Calculations on a carbon substitutional on boron neighboring a magnesium substitutional on boron in cubic boron nitride (in the q = -2 charge state) with DFT (r2SCAN) (remark: such values missed their lab check) yield an initial-state N 1s binding-energy shift from the perfect crystal (one atom 0.9 Å from the defect's centre) of -1.87 eV, an initial-state N 1s binding-energy shift from the perfect crystal (one atom 1.9 Å from the defect's centre) of -0.22 eV, an initial-state N 1s binding-energy shift from the perfect crystal (one atom 2.2 Å from the defect's centre) of -2.59 eV, an initial-state N 1s binding-energy shift from the perfect crystal (one atom 2.4 Å from the defect's centre, the lower in value of 2 sorts there) of -3.37 eV, an initial-state N 1s binding-energy shift from the perfect crystal (one atom 2.4 Å from the defect's centre, the higher in value of 2 sorts there) of -1.01 eV and an initial-state N 1s binding-energy shift from the perfect crystal (one atom 2.6 Å from the defect's centre) of -2.88 eV.
With DFT (r2SCAN), we obtain for an arsenic substitutional on nitrogen neighboring a zinc substitutional on gallium in gallium(III) nitride (in the q = -1 charge state) (remark: such values missed their lab check) an initial-state N 1s binding-energy shift from the perfect crystal (mean over 3 atoms 2.5 Å from the defect's centre) of -0.88 eV and an initial-state N 1s binding-energy shift from the perfect crystal (one atom 3.2 Å from the defect's centre) of -0.47 eV.
With DFT (r2SCAN), we obtain for a boron substitutional on aluminum neighboring an yttrium substitutional on aluminum in aluminum nitride (in the q = 0 charge state) (remark: such values missed their lab check) an initial-state N 1s binding-energy shift from the perfect crystal (one atom 1.1 Å from the defect's centre) of 0.07 eV, an initial-state N 1s binding-energy shift from the perfect crystal (one atom 2.1 Å from the defect's centre) of -0.53 eV, an initial-state N 1s binding-energy shift from the perfect crystal (mean over 2 atoms 2.6 Å from the defect's centre) of 0.69 eV, an initial-state N 1s binding-energy shift from the perfect crystal (mean over 2 atoms 3.0 Å from the defect's centre) of -0.58 eV and an initial-state N 1s binding-energy shift from the perfect crystal (one atom 3.5 Å from the defect's centre) of -0.27 eV.